Simulation summary

Formula & Space group & experiment & Functional & Remark & Formation energy [eV per atom] \\
\hline
orthorhombic AuGaSSe & I2₁2₁2₁, no. 24 & - & r²SCAN+SOC & - & -0.41 \\
trigonal Zr₂TaSiC₄ & P3m1, no. 156 & - & HSE & - & -0.09 \\
monoclinic ordered Cs₂.₅Rb₀.₅AuBr₂ & C2, no. 5 & - & r²SCAN & - & -1.50 \\
rhombohedral KSbSe₂ & R-3m, no. 166 & - & GGA-PBEsol & - & -0.68 \\
Mg2CdZnO4 & R-3m & - & GGA-PBEsol & - & -1.99 \\
cubic Ba₂RuTlO₆ & Fm-3m, no. 225 & - & DFT-LDA & not the ground state; doubtful: it includes the strain energy of another functional's geometry & -1.99 \\
tetragonal ordered YCoSi₀.₂₅Ge₀.₇₅ & I4mm, no. 107 & - & GGA-PBEsol & - & -0.74 \\
rhombohedral AuYTe₂ & R3m, no. 160 & - & vdW-DF2 & - & -0.82 \\
trigonal CaRh₂O₆ & P-31m, no. 162 & - & r²SCAN & doubtful & -1.32 \\
HfMoS4 & Pm & - & LAK & doubtful: it includes the strain energy of another functional's geometry & -1.13 \\
tetragonal RbTl₂NbSe₄ & I-42m, no. 121 & - & WC & doubtful: it includes the strain energy of another functional's geometry & -0.70 \\
monoclinic ordered InBr₂I₀.₅Cl₀.₅ & Cm, no. 8 & - & r²SCAN+D3(BJ) & - & -1.21 \\
tetragonal trisilver phosphate (Ag₃PO₄) & I-42m, no. 121 & Ag3PO4 (cubic, P-43n): formation enthalpy = -990 kJ/mol (298 K) & r²SCAN & - & -1.20 \\
tetragonal MgHf₂Zr & P4mm, no. 99 & - & GGA-PBEsol & - & 0.02 \\
ScPt2Ag & P4/mmm & - & GGA-PBEsol & - & -0.73 \\
monoclinic ordered Mg₀.₅Hg₀.₅GeTe₂ & P2/m, no. 10 & - & PET-OMat-S (machine-learned potential) & - & -0.23 \\